- LuSeF (No. 11): r2SCANh computed band gap 3.18 eV
- AgBI4 (No. 23): HSE computed band gap 3.16 eV
- Ti2Cd (No. 139): r²SCAN computed band gap 0.00 eV
- CsSnI3 (No. 62): HSE computed band gap 1.07 eV
- Pr2NiTiO6 (No. 14): r²SCAN (remark: 4f levels left out) computed band gap 2.70 eV
- wurtzite-derived BeSiN2: evGW0 computed band gap 7.59 eV
- Li4Sn (R-3m): r²SCAN computed band gap 0.00 eV
- IrBi2 (Pbcn): r²SCAN computed band gap 0.00 eV; vs measured: IrBi2 (phase not stated): band gap = 0 eV (a metal, no gap)